{"compound": "Cs23Ti12O35", "space_group": "P1, triclinic", "method": "r²SCAN+U", "remark": "the magnetic order is undecided", "magnetic moment per atom [μB/atom]": 0.01}